{"compound": "Pd-Au-Bi compound Pd2AuBi4", "space_group": "#166", "method": "LAK", "mean density of states in a window of roughly ±0.2 eV centred on E_F [states/eV per atom]": 0.359}
{"compound": "Sc-Ti-Ag compound ScTiAg4", "space_group": "#123", "system": "fixed ScTiCu4 cell", "method": "PBEsol+SOC", "mean density of states in a window of roughly ±0.2 eV centred on E_F [states/eV per atom]": 0.389, "largest on-site spin moment [Bohr magnetons]": 0.328, "magnitude of the largest atomic orbital magnetic moment [Bohr magnetons]": 0.015}
{"compound": "V5Se2 (vanadium selenide)", "space_group": "#139", "method": "optB88-vdW", "mean density of states in a window of roughly ±0.2 eV centred on E_F [states/eV per atom]": 1.019}
{"compound": "CdAgSeF", "space_group": "#129", "system": "fixed AgPbSeF cell", "method": "optB88-vdW", "mean density of states in a window of roughly ±0.2 eV centred on E_F [states/eV per atom]": 0.178}
{"compound": "Ge3S2Te4", "space_group": "#156", "system": "at 1 GPa", "method": "rev-vdW-DF2", "mean density of states in a window of roughly ±0.2 eV centred on E_F [states/eV per atom]": 0.682}
{"compound": "Co-Pt-Ni compound Co2PtNi3", "space_group": "#156", "system": "biaxially strained by -2.4% in the (0001) plane", "method": "AM05", "mean density of states in a window of roughly ±0.2 eV centred on E_F [states/eV per atom]": 1.179, "degree of spin polarisation around E_F [%]": -70.52, "largest on-site spin moment [Bohr magnetons]": 1.717}
{"compound": "TaSiGe", "space_group": "#151", "method": "PBEsol", "mean density of states in a window of roughly ±0.2 eV centred on E_F [states/eV per atom]": 0.357}
{"compound": "YCuNiGe2", "space_group": "I-4m2", "method": "PBEsol", "mean density of states in a window of roughly ±0.2 eV centred on E_F [states/eV per atom]": 0.386}
{"compound": "PtNiSi (platinum nickel silicide)", "space_group": "#129", "method": "HSEsol", "mean density of states in a window of roughly ±0.2 eV centred on E_F [states/eV per atom]": 0.085}
{"compound": "Ba3Mg3In2Ga", "space_group": "P-62m", "system": "+1% biaxial strain in the (11-20) plane", "method": "PBEsol", "mean density of states in a window of roughly ±0.2 eV centred on E_F [states/eV per atom]": 0.849, "strain energy per atom [meV/atom]": 0.859, "average in-plane stress (tensile positive) [GPa]": 0.470}
{"compound": "GeSe", "space_group": "#194", "system": "biaxially strained by +1.2% in the (10-10) plane", "method": "LDA", "mean density of states in a window of roughly ±0.2 eV centred on E_F [states/eV per atom]": 0.254, "Fermi-surface average of v_F [10⁵ m/s]": 5.382, "strain energy per atom [meV/atom]": 2.224, "average in-plane stress (tensile positive) [GPa]": 1.386}
{"compound": "Nb6GaBi", "space_group": "Pm-3", "method": "PBEsol", "remark": "doubtful: the average over energy may be far from the value at the Fermi level itself, and can even change the other way", "mean density of states in a window of roughly ±0.2 eV centred on E_F [states/eV per atom]": 1.375}
{"compound": "LaCo2Zn2", "space_group": "I4/mmm", "system": "on the lattice of LaPt2Zn2", "method": "LAK", "mean density of states in a window of roughly ±0.2 eV centred on E_F [states/eV per atom]": 0.736, "degree of spin polarisation around E_F [%]": -37.37, "largest on-site spin moment [Bohr magnetons]": 1.927}
{"compound": "Al3BiTe2 (aluminum bismuth telluride)", "space_group": "#139", "system": "fixed In3BiTe2 cell", "method": "LAK", "mean density of states in a window of roughly ±0.2 eV centred on E_F [states/eV per atom]": 0.423}
{"compound": "YNi3B2 (yttrium nickel boride)", "space_group": "#191", "system": "fixed YRh3B2 cell", "method": "LDA", "mean density of states in a window of roughly ±0.2 eV centred on E_F [states/eV per atom]": 0.716, "largest on-site spin moment [Bohr magnetons]": 0.000}
{"compound": "Cu-Mn-Ga compound Cu2MnGa", "space_group": "#225", "method": "PBEsol", "mean density of states in a window of roughly ±0.2 eV centred on E_F [states/eV per atom]": 0.329, "Fermi-surface average of v_F [10⁵ m/s]": 7.535, "degree of spin polarisation around E_F [%]": 1.99, "Voigt–Reuss–Hill shear modulus [GPa]": 37.41, "isotropic Young's modulus in the Voigt–Reuss–Hill (VRH) scheme [GPa]": 103.3, "elastic constant C11 [GPa]": 151.0}
{"compound": "In-Bi compound InBi", "space_group": "#187", "method": "rev-vdW-DF2", "remark": "doubtful: the k-mesh, or the interpolation on it, may be too coarse", "mean density of states in a window of roughly ±0.2 eV centred on E_F [states/eV per atom]": 0.542}
{"compound": "TiAl3-type Pt3V", "system": "biaxially strained by +2.4% in the (001) plane", "method": "MS-PBEl", "mean density of states in a window of roughly ±0.2 eV centred on E_F [states/eV per atom]": 0.898, "Fermi-surface average of v_F [10⁵ m/s]": 3.279, "degree of spin polarisation around E_F [%]": 43.81, "largest on-site spin moment [Bohr magnetons]": 1.179, "experiment": "unstrained Pt3V (phase not stated): ordered moment 1 μB (for V, 1.7 K, atomically ordered)"}
{"compound": "Ta-Nb-W compound Ta3Nb2W3", "space_group": "#71", "method": "optB86b-vdW", "mean density of states in a window of roughly ±0.2 eV centred on E_F [states/eV per atom]": 0.892}
{"compound": "Pd-Au-In-Bi compound PdAu2InBi", "space_group": "#156", "method": "r2SCAN", "mean density of states in a window of roughly ±0.2 eV centred on E_F [states/eV per atom]": 0.405}
{"compound": "Au-Ga-Sn compound Au2GaSn2", "space_group": "#36", "system": "+2.4% [010] uniaxial strain", "method": "PBEsol", "mean density of states in a window of roughly ±0.2 eV centred on E_F [states/eV per atom]": 0.265, "strain energy per atom [meV/atom]": 2.443, "longitudinal stress in uniaxial tension (+) or compression (−) [GPa]": 1.353}
{"compound": "Fe-Ga-Sn compound Fe3GaSn2", "space_group": "#191", "method": "SCAN", "remark": "not the ground state", "mean density of states in a window of roughly ±0.2 eV centred on E_F [states/eV per atom]": 0.390, "degree of spin polarisation around E_F [%]": -21.59, "largest on-site spin moment [Bohr magnetons]": 2.291}
{"compound": "MoTiTe4 (molybdenum titanium telluride)", "space_group": "#187", "method": "rev-vdW-DF2", "mean density of states in a window of roughly ±0.2 eV centred on E_F [states/eV per atom]": 0.347}
{"compound": "1T-TaS2", "space_group": "#164", "system": "under uniaxial strain of +2% in the [11-20] direction, other dimensions fixed", "method": "rev-vdW-DF2", "mean density of states in a window of roughly ±0.2 eV centred on E_F [states/eV per atom]": 0.531, "Fermi-surface average of v_F [10⁵ m/s]": 5.052, "strain energy per atom [meV/atom]": 3.792, "longitudinal stress in uniaxial tension (+) or compression (−) [GPa]": 3.179}